RuAl (CsCl prototype), Σ5 (210)[001] symmetric tilt GB, Al on Ru site, one antisite per 1.19 nm² of boundary area
functional: GGA-PBEsol
remark: not checked against measurements
segregation energy from a substitutional site in bulk RuAl (negative if bound) (most stable site): -1.67 eV